Q: What does HSE06+D3 give for a sheet of Na2PdCl6 (R-3) (3 layers)?
A: The electron affinity (EA) is 5.8 eV.

Q: What does PBEsol+D3(BJ) give for a cubic dicalcium stannide(111) slab (8.6 Å slab)?
A: The electron affinity (EA) is 1.0 eV.